DFT results

CuHgO2 [P21/c] / DFT-r2SCAN / G: 28 GPa / Young modulus: 76 GPa
triclinic KTaS₄ [P1] / HSEsol / theoretical E_g (direct): 2.04 eV / ρ_calc: 3.43 g/cm^3
orthorhombic Ta₃N₄ [Pnma] / DFT-r2SCAN / magnetic moment per atom: 0.00 μB per atom
monoclinic OsSb₂O₆ [C2/c], (010) surface plane / DFT-r2SCAN (remark: may be polar) / surface energy per unit area: 0.88 J/m^2
hexagonal Mg₃InN₃ [P6₃/mmc] / DFT-r2SCAN / magnetic moment per atom: 0.00 μB per atom
hexagonal Ti₄SiN₃ [P6₃/mmc] / DFT-r2SCAN / E_f: -1.62 eV/atom
orthorhombic WMn₄Fe [Cmmm] / DFT-r2SCAN / E_f: 0.13 eV/atom
tetragonal LaTmMn₂C₂ [P4̄m2] / DFT-r2SCAN / volume: 17.4 Å^3/atom